Calculated properties

Crystal & Space group & System & Functional & Theoretical energy band gap [eV] & expt. \\
\hline
SnNa2K2O4 & C2/m, No. 12 & on the lattice of K2Na2PbO4 & HSE06 hybrid DFT & 2.69 & - \\
Pd4TiMg3 & P4/mmm, No. 123 & - & HSE06 hybrid DFT & 0.00 & - \\
VHf2SSe5 & P3m1, No. 156 & on the lattice of Hf2SnSSe5 & DFT-LDA & 0.00 & - \\
GaYSe2 & Pm, No. 6 & on the lattice of LaGaSe2 & rev-vdW-DF2+U & 0.58 & - \\
rhombohedral silver fulminate (AgNCO) & - & - & DFT (PBEsol) & 2.87 & - \\
Cu3Fe & P4/mmm, No. 123 & - & DFT (PBEsol) & 0.00 & - \\
W4La2SiGe3C2 & I4mm, No. 107 & -0.8% uniaxial strain along [110] & HSE06 hybrid DFT & 0.00 & - \\
SnMnNa2Cl6 & R3, No. 146 & on the lattice of Na2MnSnBr6 & HISS & 4.37 & - \\
VTi2Si2 & P4/mbm, No. 127 & - & r2SCAN meta-GGA & 0.00 & - \\
Rb2H2Te & C2/c & +1.6% biaxial strain in the (100) plane, other dimensions held & optB86b-vdW & 2.87 & - \\
Al2Ga3InP6 & Pmm2, No. 25 & - & HSE06 hybrid DFT & 2.08 & - \\
zinc-blende InSb & F-43m & +1.2% uniaxial strain along [001] & PBE0 & 0.85 & unstrained InSb (cubic, F-43m): band gap 0.18 eV (300 K) \\
SnPt2SiS2 & P2_1, No. 4 & - & HSE06 hybrid DFT & 1.22 & - \\
Na2Sn2O5 & C2/m & - & PBE0 & 3.53 & - \\
TaCu3SeS2Te & Cm, No. 8 & - & RS-DDH & 2.41 & - \\
Zn2RuLa3 & P4/mmm, No. 123 & - & vdW-DF-cx & 0.00 & - \\
ScAg2F5 & Immm, No. 71 & at 6 GPa & DFT-LDA & 1.29 & - \\
AlGaIn2Sb4 & Pm, No. 6 & - & r2SCAN meta-GGA & 0.18 & - \\
CsRhF6 & R-3 & - & HISS & 3.07 & - \\
In4P3Bi & Amm2, No. 38 & on the lattice of In4As3Bi & DFT-LDA & 0.00 & - \\
WMoSiN & Pmm2 & - & r2SCAN meta-GGA & 0.00 & - \\
In3AlP2AsSb & P1, No. 1 & - & DFT (PBEsol) & 0.47 & - \\
PdV4 & I4/mmm, No. 139 & - & OFR2 & 0.00 & - \\
Bi2O2S & P-3m1, No. 164 & - & HSE06 hybrid DFT & 2.40 & - \\